{"formula": "bare TiN(100)", "case": "surface Ti atom (bonded to 5 N, and to N of the adsorbate; level with the adsorbate-free surface's top heavy atom; one of 3 alike) beside adsorbed atomic N, coverage 0.86 per nm²", "xc": "r²SCAN+rVV10", "remark": "a bond of the surface opens", "d_min(Ti–N) [Å]": 2.02, "longest Ti–N bond length [Å]": 2.16, "interatomic distance of the Ti-N bond (substrate to adsorbate) [Å]": 2.19}